Simulation summary

According to r2SCAN+rVV10, Ge2Sb2Se5 (space group P-3m1, No. 164) has a surface selenium vacancy formation energy of 1.60 eV.

At the r2SCAN+rVV10 level, CdI2-type zirconium(IV) selenide shows a surface selenium vacancy formation energy of 3.35 eV.

According to r2SCAN+D4, 1T-hafnium(IV) selenide (space group P-3m1, No. 164) has a surface selenium vacancy formation energy of 4.00 eV.